Relaxed structures from a DFT study of Si on Hf's site next to Ti on Hf's site in HfO2 (Pca21)

They can include metastable forms and reference structures, such as a clean host or a free molecule. Learned potentials proposed many of the starting structures, and made any amorphous part.

A periodic cell (Hf102O208SiTi), relaxed in r2SCAN:
312
Lattice="-5.2462 -15.0904 0 0 5.0301 -15.1764 15.7386 0 5.0588" pbc="T T T"
O -3.844 -10.261 -13.887
O -1.218 -4.837 -13.907
O 1.407 -0.191 -13.907
O -1.221 0.195 -13.895
O 0.695 -7.895 -13.359
O -1.931 -7.198 -13.355
O 0.697 -2.863 -13.358
O 3.321 2.859 -13.356
O -1.925 -2.167 -13.344
O 0.687 2.17 -13.331
Hf 2.456 -8.877 -12.658
Hf -0.169 -6.203 -12.651
Hf 2.452 -3.864 -12.664
Hf 5.085 -1.18 -12.655
Hf -2.811 -8.883 -12.634
Hf -2.799 -3.861 -12.644
Hf -0.172 -1.173 -12.641
Hf 2.451 1.173 -12.641
Hf 5.074 3.855 -12.645
O -4.098 -10.229 -11.358
O 1.204 -10.244 -11.395
O -1.438 -9.877 -11.377
O 3.836 -9.868 -11.414
O 1.215 -5.229 -11.387
O 6.454 -5.231 -11.393
O -1.408 -4.829 -11.378
O 3.838 -4.841 -11.401
O 1.22 -0.205 -11.376
O 6.461 -0.2 -11.386
O 3.839 0.189 -11.384
O 9.074 0.19 -11.375
O 11.708 4.83 -11.342
O 4.536 -7.206 -10.86
O 9.789 2.86 -10.866
O -3.338 -7.891 -10.813
O 1.921 -7.895 -10.83
O 7.174 -7.895 -10.844
O -0.713 -7.2 -10.842
O 1.924 -2.873 -10.837
O 7.165 -2.87 -10.838
O -0.694 -2.156 -10.816
O 4.551 -2.176 -10.839
O 9.785 -2.177 -10.832
O 1.92 2.163 -10.827
O 7.158 2.171 -10.846
O 12.419 2.177 -10.8
O 4.541 2.865 -10.827
Hf -2.461 -11.242 -10.106
Hf 0.153 -8.894 -10.128
Hf 5.412 -8.879 -10.118
Hf 10.649 -8.906 -10.085
Hf -2.456 -6.201 -10.115
Hf 2.796 -6.21 -10.12
Hf 8.025 -6.226 -10.091
Hf 0.177 -3.861 -10.117
Hf 5.418 -3.867 -10.12
Hf 10.654 -3.862 -10.105
Hf 2.802 -1.187 -10.12
Hf 8.041 -1.177 -10.116
Hf 13.278 -1.168 -10.101
Hf 0.184 1.146 -10.097
Hf 5.418 1.172 -10.122
Hf 10.655 1.21 -10.077
Hf 8.047 3.862 -10.127
Hf 13.277 3.878 -10.07
O 1.389 -10.271 -8.862
O 4.029 -9.847 -8.906
O 1.415 -5.224 -8.856
O -1.215 -4.832 -8.851
O 6.658 -0.197 -8.856
O 4.034 0.18 -8.852
O 9.286 0.167 -8.851
O -3.813 -10.259 -8.827
O -1.22 -9.865 -8.846
O 9.27 -9.854 -8.785
O 6.646 -5.218 -8.846
O 11.895 -5.226 -8.844
O 4.043 -4.85 -8.845
O 9.271 -4.849 -8.839
O 1.418 -0.214 -8.843
O 11.907 -0.192 -8.825
O 6.656 -10.268 -8.739
O 5.96 -7.843 -8.368
O 8.596 2.816 -8.382
O 0.659 -7.881 -8.332
O 11.186 -7.89 -8.29
O -1.94 -7.184 -8.298
O 3.325 -7.194 -8.291
O 0.712 -2.882 -8.286
O 5.958 -2.865 -8.304
O 11.188 -2.862 -8.291
O 3.33 -2.19 -8.305
O 8.58 -2.175 -8.289
O 0.717 2.142 -8.284
O 5.939 2.158 -8.303
O 11.192 2.176 -8.26
O 3.312 2.848 -8.308
O 13.833 2.842 -8.309
O 8.524 -7.202 -8.239
Hf -0.189 -11.241 -7.587
Hf -2.786 -8.879 -7.574
Hf 2.398 -8.883 -7.613
Hf -0.177 -6.195 -7.59
Hf 5.083 -6.231 -7.58
Hf 10.302 -6.215 -7.581
Hf 2.463 -3.883 -7.573
Hf 7.701 -3.858 -7.582
Hf -0.159 -1.193 -7.571
Hf 5.079 -1.182 -7.593
Hf 10.329 -1.161 -7.57
Hf 2.464 1.155 -7.579
Hf 7.708 1.178 -7.607
Hf 12.938 1.194 -7.586
Hf 5.019 -11.165 -7.519
Hf 7.597 -8.877 -7.453
Hf 15.519 3.846 -7.538
O 3.49 -10.146 -6.545
O -4.042 -10.249 -6.296
O 1.053 -10.224 -6.3
O -1.471 -9.878 -6.303
O 5.955 -9.778 -6.271
O 1.21 -5.233 -6.321
O 6.458 -5.241 -6.309
O 11.698 -5.23 -6.312
O 3.841 -4.944 -6.301
O -1.411 -4.831 -6.314
O 9.094 -4.835 -6.307
O 1.224 -0.211 -6.309
O 6.459 -0.21 -6.321
O 11.718 -0.116 -6.295
O 3.843 0.169 -6.316
O 9.078 0.193 -6.324
O 14.325 0.217 -6.301
O 8.866 -10.025 -6.232
O -3.331 -12.934 -5.767
O -0.73 -12.254 -5.774
O -3.338 -7.88 -5.761
O 1.901 -7.896 -5.782
O 9.74 -7.256 -5.795
O -0.723 -7.194 -5.786
O 1.939 -2.885 -5.761
O 7.181 -2.875 -5.76
O 12.411 -2.849 -5.773
O -0.691 -2.174 -5.752
O 4.539 -2.206 -5.788
O 9.805 -2.149 -5.752
O 7.156 2.172 -5.809
O 9.794 2.843 -5.753
O 4.588 -7.42 -5.699
O 12.447 2.368 -5.749
O 15.057 2.857 -5.694
O 7.089 -7.877 -5.621
Hf 2.751 -11.232 -5.076
Hf 0.178 -3.871 -5.051
Hf 10.667 -3.851 -5.05
Hf 8.037 -1.164 -5.06
Hf 5.42 1.165 -5.069
Hf -2.462 -11.247 -5.04
Hf 0.131 -8.873 -5.048
Hf 10.651 -8.887 -5.016
Si 5.529 -8.665 -4.996
Hf 2.801 -6.263 -5.035
Hf -2.459 -6.194 -5.047
Hf 8.048 -6.184 -5.034
Hf 5.423 -3.867 -5.046
Hf 2.798 -1.186 -5.047
Hf 13.296 -1.171 -5.046
Hf 0.176 1.156 -5.043
Hf 10.662 1.205 -5.034
Ti 8.166 -11.37 -4.911
O 4.294 -9.747 -4.113
O 6.832 -10.355 -3.889
O -3.835 -10.253 -3.773
O 1.463 -10.199 -3.79
O -1.202 -9.881 -3.777
O 9.348 -9.907 -3.758
O 1.432 -5.233 -3.797
O 6.668 -5.231 -3.773
O 11.898 -5.219 -3.784
O 4.066 -4.859 -3.782
O -1.211 -4.837 -3.781
O 9.282 -4.833 -3.78
O 1.418 -0.201 -3.78
O 6.674 -0.167 -3.791
O 11.913 -0.198 -3.779
O 4.046 0.189 -3.788
O 9.286 0.226 -3.799
O 14.533 0.177 -3.772
O 5.934 -7.973 -3.408
O 0.736 -12.884 -3.276
O 8.621 -12.264 -3.254
O -4.542 -12.926 -3.231
O -1.913 -12.235 -3.221
O 3.365 -12.143 -3.236
O 0.7 -7.866 -3.235
O 11.19 -7.891 -3.237
O -1.919 -7.203 -3.24
O 3.332 -7.173 -3.209
O 8.588 -7.207 -3.245
O 0.707 -2.873 -3.227
O 5.959 -2.855 -3.25
O 11.196 -2.859 -3.233
O 3.338 -2.177 -3.239
O 13.822 -2.172 -3.232
O 8.575 -2.148 -3.236
O 11.219 2.158 -3.223
Hf 5.149 -11.15 -2.694
Hf 7.748 -8.947 -2.608
Hf -2.795 -13.92 -2.512
Hf -0.161 -11.23 -2.517
Hf 10.375 -11.249 -2.501
Hf -2.797 -8.884 -2.513
Hf 2.452 -8.843 -2.531
Hf -0.175 -6.191 -2.512
Hf 5.109 -6.234 -2.535
Hf 10.325 -6.198 -2.511
Hf 2.465 -3.866 -2.523
Hf 12.945 -3.857 -2.519
Hf 7.706 -3.841 -2.516
Hf -0.168 -1.184 -2.506
Hf 5.089 -1.165 -2.521
Hf 10.327 -1.162 -2.529
Hf 12.952 1.144 -2.506
Hf 7.724 1.219 -2.537
O 3.882 -9.852 -1.396
O 6.487 -10.255 -1.337
O 1.23 -10.242 -1.272
O -1.406 -9.864 -1.254
O 9.086 -9.872 -1.26
O 1.218 -5.219 -1.257
O 6.457 -5.214 -1.265
O 3.852 -4.849 -1.27
O 9.077 -4.839 -1.255
O 6.473 -0.169 -1.275
O 11.711 -0.189 -1.253
O 3.843 0.195 -1.258
O 9.091 0.21 -1.278
O 11.703 -5.216 -1.248
O -1.412 -4.832 -1.247
O 1.216 -0.199 -1.246
O 14.34 0.18 -1.242
O 7.146 -7.87 -0.818
O -3.328 -12.932 -0.697
O 1.926 -12.907 -0.725
O 7.194 -12.932 -0.705
O -0.695 -12.222 -0.71
O 4.574 -12.193 -0.744
O 9.801 -12.239 -0.701
O 1.927 -7.895 -0.715
O -0.702 -7.193 -0.699
O 4.549 -7.207 -0.731
O 9.788 -7.197 -0.704
O 1.928 -2.869 -0.699
O 7.168 -2.851 -0.717
O 12.418 -2.861 -0.701
O -0.703 -2.158 -0.692
O 4.549 -2.16 -0.711
O 9.795 -2.161 -0.719
Hf 2.832 -11.217 -0.059
Hf 5.445 -8.896 -0.05
Hf 0.171 -13.917 0.004
Hf 5.412 -13.877 -0.013
Hf -2.461 -11.237 0.007
Hf 8.054 -11.24 -0.002
Hf 0.168 -8.894 0.004
Hf 10.661 -8.882 0.019
Hf 2.798 -6.196 0
Hf 8.03 -6.216 -0.006
Hf 5.417 -3.854 0
Hf 0.166 -3.847 0.018
Hf 10.659 -3.848 0.016
Hf 2.789 -1.168 0.013
Hf 8.046 -1.155 -0.01
Hf 13.286 -1.178 0.024
O 1.415 -10.257 1.248
O 6.657 -10.25 1.232
O 4.033 -9.854 1.206
O 9.279 0.207 1.244
O -1.216 -14.895 1.27
O 9.281 -9.875 1.278
O 6.658 -5.22 1.261
O 11.901 -5.22 1.286
O 4.034 -4.841 1.261
O 9.278 -4.838 1.27
O 6.658 -0.188 1.256
O 11.904 -0.191 1.282
O 14.532 0.187 1.29
O 5.951 -12.919 1.815
O 3.325 -12.217 1.781
O 8.575 -12.232 1.823
O 5.962 -7.891 1.774
O 11.192 -7.891 1.834
O 3.324 -7.197 1.812
O 8.57 -7.208 1.805
O 5.945 -2.862 1.814
O 11.198 -2.857 1.821
O 8.575 -2.161 1.799
O 13.818 -2.169 1.837
Hf 7.703 -13.92 2.54
Hf 5.069 -11.228 2.503
Hf 7.702 -8.897 2.531
Hf 10.319 -6.192 2.544
Hf 7.704 -3.852 2.529
Hf 10.321 -1.157 2.521
Hf 10.319 -11.24 2.552
Hf 12.936 -3.85 2.557
O 11.705 -10.254 3.809
O 9.074 -9.881 3.81
O 11.695 -5.209 3.822
O 14.33 0.196 3.827
O 9.792 -12.23 4.382
O 12.412 -7.893 4.361

A periodic cell (Hf102O208SiTi, charge -1, net moment 1 μB), relaxed in r2SCAN:
312
Lattice="-5.2462 -15.0904 0 0 5.0301 -15.1764 15.7386 0 5.0588" pbc="T T T"
O -3.835 -10.254 -13.9
O -1.212 -4.836 -13.912
O 1.413 -0.196 -13.912
O -1.21 0.191 -13.902
O 0.696 -7.897 -13.354
O -1.927 -7.196 -13.357
O 0.701 -2.867 -13.361
O 0.705 2.17 -13.351
O 3.327 2.86 -13.358
O -1.922 -2.169 -13.347
Hf 2.459 -8.879 -12.656
Hf -0.167 -6.201 -12.652
Hf 2.453 -3.867 -12.661
Hf 5.085 -1.184 -12.65
Hf -2.803 -8.885 -12.639
Hf -2.793 -3.861 -12.643
Hf -0.171 -1.173 -12.643
Hf 2.454 1.17 -12.644
Hf 5.078 3.857 -12.647
O -4.052 -10.249 -11.374
O 1.212 -10.246 -11.396
O -1.42 -9.873 -11.383
O 3.84 -9.87 -11.413
O 1.219 -5.232 -11.386
O 6.456 -5.236 -11.386
O -1.405 -4.834 -11.38
O 3.839 -4.843 -11.39
O 1.222 -0.205 -11.382
O 6.463 -0.202 -11.383
O 3.844 0.184 -11.382
O 9.077 0.187 -11.375
O 11.711 4.828 -11.348
O 4.538 -7.209 -10.854
O 9.79 2.858 -10.866
O -3.338 -7.898 -10.819
O 1.924 -7.898 -10.823
O 7.182 -7.9 -10.842
O -0.711 -7.2 -10.839
O 1.926 -2.874 -10.835
O 7.167 -2.875 -10.83
O -0.693 -2.162 -10.815
O 4.553 -2.179 -10.83
O 9.79 -2.179 -10.828
O 1.941 2.149 -10.822
O 7.159 2.168 -10.843
O 12.42 2.174 -10.809
O 4.546 2.867 -10.827
Hf -2.465 -11.239 -10.116
Hf 0.155 -8.896 -10.129
Hf 5.421 -8.884 -10.116
Hf 10.652 -8.907 -10.095
Hf -2.459 -6.208 -10.117
Hf 2.803 -6.214 -10.11
Hf 8.025 -6.23 -10.081
Hf 0.179 -3.86 -10.116
Hf 5.419 -3.874 -10.107
Hf 10.657 -3.865 -10.102
Hf 2.8 -1.187 -10.119
Hf 8.042 -1.18 -10.116
Hf 13.283 -1.164 -10.1
Hf 0.175 1.16 -10.113
Hf 5.416 1.171 -10.122
Hf 10.661 1.206 -10.079
Hf 8.049 3.86 -10.128
Hf 13.282 3.879 -10.083
O 1.384 -10.275 -8.864
O -1.232 -9.864 -8.852
O 4.028 -9.847 -8.905
O 1.417 -5.227 -8.857
O -1.214 -4.833 -8.853
O 6.657 -0.199 -8.856
O 4.031 0.18 -8.852
O 9.285 0.165 -8.854
O -3.841 -10.263 -8.845
O 6.66 -10.272 -8.754
O 9.271 -9.864 -8.828
O 6.654 -5.217 -8.837
O 11.901 -5.228 -8.844
O 4.05 -4.863 -8.83
O 9.279 -4.854 -8.835
O 1.415 -0.216 -8.845
O 11.909 -0.189 -8.827
O 5.971 -7.839 -8.378
O 8.586 2.815 -8.382
O 0.657 -7.885 -8.328
O 11.184 -7.898 -8.284
O -1.947 -7.187 -8.297
O 3.326 -7.201 -8.273
O 0.714 -2.883 -8.284
O 5.957 -2.867 -8.296
O 11.191 -2.865 -8.289
O 3.33 -2.195 -8.303
O 8.579 -2.178 -8.292
O 0.703 2.144 -8.286
O 5.931 2.155 -8.301
O 11.184 2.175 -8.269
O 13.834 2.846 -8.317
O 3.302 2.853 -8.306
O 8.528 -7.204 -8.219
Hf -0.198 -11.241 -7.591
Hf -2.808 -8.886 -7.588
Hf 2.398 -8.892 -7.608
Hf -0.177 -6.196 -7.591
Hf 10.308 -6.218 -7.569
Hf 2.468 -3.893 -7.568
Hf 7.706 -3.86 -7.578
Hf -0.161 -1.185 -7.581
Hf 5.077 -1.183 -7.592
Hf 10.332 -1.162 -7.574
Hf 2.454 1.157 -7.585
Hf 7.706 1.176 -7.608
Hf 12.934 1.21 -7.566
Hf 15.53 3.855 -7.556
Hf 5.017 -11.167 -7.521
Hf 5.09 -6.261 -7.546
Hf 7.607 -8.889 -7.45
O 3.488 -10.151 -6.541
O -4.045 -10.253 -6.305
O 1.048 -10.224 -6.307
O -1.477 -9.875 -6.312
O 8.997 -9.915 -6.282
O 5.958 -9.777 -6.317
O 1.213 -5.237 -6.328
O 6.469 -5.249 -6.299
O 11.706 -5.227 -6.314
O 3.849 -4.955 -6.289
O -1.411 -4.831 -6.318
O 9.096 -4.825 -6.305
O 1.225 -0.213 -6.313
O 6.458 -0.211 -6.323
O 11.716 -0.153 -6.3
O 3.841 0.17 -6.319
O 9.081 0.196 -6.329
O 14.328 0.198 -6.312
O -3.327 -12.94 -5.766
O -0.731 -12.249 -5.773
O -3.339 -7.882 -5.766
O 1.905 -7.907 -5.773
O -0.72 -7.191 -5.785
O 9.771 -7.21 -5.754
O 1.944 -2.889 -5.76
O 7.181 -2.87 -5.758
O 12.418 -2.855 -5.769
O -0.689 -2.173 -5.758
O 4.54 -2.206 -5.785
O 9.804 -2.151 -5.754
O 7.151 2.167 -5.808
O 12.429 2.29 -5.766
O 15.085 2.845 -5.755
O 4.636 -7.452 -5.655
O 9.784 2.854 -5.743
O 7.134 -7.909 -5.582
Hf 2.742 -11.232 -5.074
Hf 0.123 -8.876 -5.052
Hf 10.633 -8.911 -5.051
Hf -2.46 -6.195 -5.052
Hf 0.183 -3.876 -5.059
Hf 10.669 -3.85 -5.052
Hf 2.798 -1.186 -5.05
Hf 8.044 -1.158 -5.061
Hf 5.416 1.166 -5.071
Ti 8.174 -11.34 -4.958
Hf -2.47 -11.243 -5.05
Hf 2.834 -6.294 -5.024
Hf 8.052 -6.183 -5.024
Hf 5.431 -3.866 -5.043
Hf 13.29 -1.163 -5.048
Hf 0.176 1.159 -5.046
Hf 10.687 1.217 -5.049
Si 5.624 -8.755 -4.911
O 4.203 -9.73 -4.063
O 6.664 -10.127 -3.967
O -3.843 -10.255 -3.776
O 1.431 -10.216 -3.795
O -1.216 -9.878 -3.784
O 9.303 -9.893 -3.771
O 1.436 -5.241 -3.806
O 6.674 -5.21 -3.769
O 11.9 -5.218 -3.785
O -1.207 -4.84 -3.787
O 4.067 -4.847 -3.776
O 9.288 -4.826 -3.776
O 1.416 -0.201 -3.785
O 6.67 -0.168 -3.794
O 11.909 -0.182 -3.78
O 4.042 0.19 -3.792
O 9.285 0.235 -3.799
O 14.527 0.194 -3.78
O 0.728 -12.892 -3.27
O 5.92 -7.91 -3.346
O -4.546 -12.931 -3.221
O -1.917 -12.232 -3.224
O 3.346 -12.136 -3.221
O 0.703 -7.878 -3.236
O 11.172 -7.899 -3.238
O -1.917 -7.205 -3.244
O 3.319 -7.156 -3.178
O 8.572 -7.178 -3.209
O 0.709 -2.877 -3.235
O 11.199 -2.852 -3.235
O 5.96 -2.849 -3.245
O 3.336 -2.173 -3.237
O 13.823 -2.166 -3.232
O 8.577 -2.142 -3.236
O 11.218 2.198 -3.238
O 8.573 -12.214 -3.127
Hf 5.128 -11.131 -2.693
Hf 2.466 -8.863 -2.557
Hf 7.735 -8.924 -2.599
Hf -2.794 -13.919 -2.516
Hf -0.164 -11.228 -2.525
Hf 10.335 -11.25 -2.51
Hf -2.799 -8.884 -2.516
Hf -0.168 -6.196 -2.52
Hf 5.108 -6.212 -2.522
Hf 10.33 -6.202 -2.512
Hf 2.465 -3.871 -2.532
Hf 12.946 -3.853 -2.523
Hf 7.714 -3.835 -2.513
Hf -0.168 -1.186 -2.516
Hf 5.088 -1.163 -2.523
Hf 10.332 -1.149 -2.534
Hf 7.724 1.216 -2.539
Hf 12.954 1.178 -2.504
O 3.887 -9.843 -1.376
O 6.499 -10.263 -1.347
O 1.239 -10.248 -1.279
O -1.401 -9.864 -1.26
O 9.093 -9.85 -1.255
O 1.22 -5.222 -1.264
O 6.466 -5.21 -1.257
O 11.707 -5.213 -1.251
O -1.409 -4.836 -1.255
O 3.848 -4.836 -1.258
O 9.084 -4.831 -1.251
O 1.219 -0.201 -1.255
O 6.475 -0.17 -1.276
O 11.708 -0.187 -1.251
O 3.845 0.197 -1.26
O 9.092 0.213 -1.277
O 14.345 0.189 -1.25
O 7.157 -7.88 -0.777
O -3.32 -12.931 -0.697
O 1.931 -12.912 -0.717
O 7.195 -12.944 -0.667
O -0.69 -12.22 -0.71
O 4.576 -12.188 -0.736
O 9.817 -12.219 -0.665
O 1.938 -7.902 -0.718
O -0.696 -7.194 -0.703
O 4.562 -7.194 -0.705
O 9.797 -7.185 -0.69
O 1.931 -2.867 -0.709
O 12.42 -2.859 -0.704
O 7.17 -2.849 -0.711
O -0.701 -2.163 -0.705
O 4.556 -2.156 -0.708
O 9.797 -2.158 -0.72
Hf 2.834 -11.219 -0.055
Hf 0.175 -13.916 0.003
Hf 5.412 -13.877 -0.009
Hf -2.455 -11.235 0.005
Hf 8.058 -11.236 -0.011
Hf 0.179 -8.892 -0.004
Hf 5.448 -8.896 -0.044
Hf 10.659 -8.886 0.012
Hf 2.8 -6.204 0
Hf 8.038 -6.212 -0.001
Hf 5.417 -3.853 0.006
Hf 0.172 -3.849 0.014
Hf 10.661 -3.847 0.012
Hf 2.792 -1.172 0.008
Hf 8.05 -1.155 -0.01
Hf 13.289 -1.172 0.013
O 1.417 -10.26 1.248
O 6.655 -10.256 1.233
O 4.033 -9.854 1.217
O 9.278 0.204 1.247
O -1.211 -14.896 1.267
O 9.276 -9.869 1.281
O 6.66 -5.222 1.266
O 11.903 -5.222 1.283
O 4.037 -4.842 1.268
O 9.281 -4.837 1.272
O 6.66 -0.189 1.256
O 11.903 -0.195 1.28
O 14.53 0.187 1.279
O 5.942 -12.926 1.83
O 3.324 -12.217 1.787
O 8.569 -12.225 1.831
O 5.957 -7.901 1.791
O 11.193 -7.892 1.835
O 3.323 -7.197 1.821
O 8.567 -7.204 1.818
O 5.948 -2.864 1.819
O 11.197 -2.86 1.82
O 8.576 -2.163 1.8
O 13.819 -2.17 1.827
Hf 7.703 -13.919 2.533
Hf 5.07 -11.229 2.51
Hf 7.701 -8.899 2.535
Hf 10.322 -6.195 2.544
Hf 7.706 -3.854 2.531
Hf 10.323 -1.16 2.52
Hf 10.314 -11.24 2.551
Hf 12.941 -3.851 2.552
O 11.707 -10.255 3.808
O 9.074 -9.883 3.815
O 11.699 -5.214 3.819
O 14.334 0.194 3.806
O 9.795 -12.228 4.387
O 12.417 -7.895 4.362
